r2SCAN+U gives NbO$_{4}$Ti (P$\bar{1}$) a K/μ of 2.65, a v$_{l}$ of 7.64 km s⁻¹, a sound velocity v$_{T}$ (shear mode) of 3.83 km s⁻¹, a mean sound speed of 4.30 km s⁻¹, a Debye temperature of 570 K and a minimal lattice thermal conductivity (k$_{min}$) of 1.7 W/m-K. r2SCAN+rVV10 gives Ba3ZnGa (Cmcm) (remark: metallic, and in good metals electrons carry most of the heat) a K/μ of 1.48, a v$_{l}$ of 2.65 km s⁻¹, a sound velocity v$_{T}$ (shear mode) of 1.58 km s⁻¹, a mean sound speed of 1.75 km s⁻¹, a Debye temperature of 154 K and a minimal lattice thermal conductivity (k$_{min}$) of 0.28 W/m-K.